Simulation summary

LAK on r2SCAN geometries predicts that an O atom (bonded to 2 Ga and 1 Zn at 1.80 to 1.99 Å) in amorphous indium gallium zinc oxide with an atomic ratio of In:Ga:Zn = 2:2:1 (quenched, defect-free, sample ID 4) (remark: such values missed their lab check; a learned potential made the glass) has a quadrupole coupling C_Q of ¹⁷O of 4.43 MHz.
rev-vdW-DF2//r2SCAN+rVV10 gives the reaction NH2* + BuSH → SBu* + NH3 (BuSH = butanethiol) on amorphous Si3N4 with 4.3 NH2 and 4.3 NH per nm² (1.16 nm² cell) (remark: not checked against measurements; its edge-sharing tetrahedra may be unusually reactive; one patch of a glass that a learned potential made; the slab has a lower form) a reaction energy (from the separated reactants to the adsorbed products) of -0.73 eV, a reaction energy (from the separated reactants to the separated products) of -0.22 eV, a reaction energy (from the separated reactants to the separated products, with the surface annealed) of -0.33 eV and a desorption energy of the gaseous product of 0.51 eV.